Simulation summary

We ran r2SCAN on NaTmGeO4 [Pnma] and found that its aa component of the lattice thermal conductivity tensor at room temperature (BTE with r2SCAN force constants) is 4.22 W m-1 K-1, its phonon thermal conductivity along b at room temperature from r²SCAN Boltzmann transport calculations is 6.48 W m-1 K-1, its c-axis lattice thermal conductivity at room temperature from the Boltzmann transport equation with r2SCAN is 4.76 W m-1 K-1, its MFP below which phonons contribute 50% of κ<sub>lat</sub> at room temperature (r²SCAN, BTE) is 42.5 nm, its Tr(κ<sub>L</sub>)/3 of the isotopically pure material at room temperature (BTE, r2SCAN functional) is 5.20 W m-1 K-1 and its four-phonon scattering fraction for heat-carrying modes at room temperature from the Boltzmann transport equation with r2SCAN is 4.7 %. We ran r2SCAN on Ti<sub>4</sub>GeN<sub>2</sub> [Cmcm, #63] and found that its modulus of rigidity (G) is 115 GPa and its Young's modulus (Y) is 289 GPa.